* titanium monosilicide (space group Pnma, No. 62), vacancy-mediated Rh diffusion, on Si's site, paired with a vacancy of Si, axes b < c < a: optB86b-vdW on r2SCAN geometries (remark: the same calculation in r2SCAN missed its lab check; an upper bound) diffusion activation energy at constant vacancy concentration 1.84 eV
* Ni2Al3 (space group P-3m1), Sn migration by the vacancy mechanism, starting from Sn on Ni's site and a vacancy of Ni, whose lowest pair has Sn moved to Al's site: RPBE on r2SCAN geometries (remark: the same calculation in r2SCAN missed its lab check; an upper bound) diffusion activation energy at constant vacancy concentration 1.19 eV
* ScAl (space group Pm-3m, No. 221), vacancy-mediated Cd diffusion, on Sc's site, paired with a vacancy of Sc: DFT-r2SCAN (remark: this method missed its lab check; the whole cell distorts, so it may depend on the cell's size; an upper bound) diffusion activation energy at constant vacancy concentration 1.42 eV
* OsAl (space group Pm-3m, No. 221), vacancy-mediated Hf diffusion, starting from Hf on Os's site and a vacancy of Os, whose lowest pair has Hf moved to Al's site: optB86b-vdW on r2SCAN geometries (remark: the same calculation in r2SCAN missed its lab check; an upper bound) diffusion activation energy at constant vacancy concentration 2.76 eV